Computed values

formula	symmetry	case	method	result
Be2SiO4	Pc	temperature: 300, grain: 20	r²SCAN	c-axis κ_lat at 300 K from first-principles Boltzmann transport (r²SCAN) 95.36 W m⁻¹ K⁻¹
Y₂Sc₂Te₃Se₂S₂	#2	temperature: 600, bands: hse06, carriers: holes, doping: 19	r²SCAN's bands fitted to HSE06's (with spin-orbit coupling)	Eg of the adopted band structure in HSE06 with spin-orbit interaction 0.66 eV